Calculated properties

At the scalar-relativistic MP2 level, an isolated C⁰–Rb⁰ atom pair (lowest state found, referenced to the free atoms) (remark: not checked against measurements) shows an interaction energy (0.125 Å apart) of 10427.4 eV, an interaction energy (0.15 Å apart) of 7516.1 eV, an interaction energy (0.2 Å apart) of 4341.8 eV, an interaction energy (0.25 Å apart) of 2802.6 eV, an interaction energy (0.3 Å apart) of 1915.8 eV and an interaction energy (0.35 Å apart) of 1323.4 eV. According to r2SCAN ΔSCF, Sc(Si) in low quartz (silicon(IV) oxide) (charge -1, atom: O with 1 Si at 1.58 Å and 1 Sc at 1.95 Å, 1.9 Å from the defect) (remark: such values missed their lab check) has a core-level O 1s binding-energy shift (relative to the perfect crystal) of -2.80 eV, an initial-state part of the O 1s shift (relative to the perfect crystal) of -2.28 eV and a final-state (screening) part of the O 1s shift (relative to the perfect crystal) of -0.52 eV.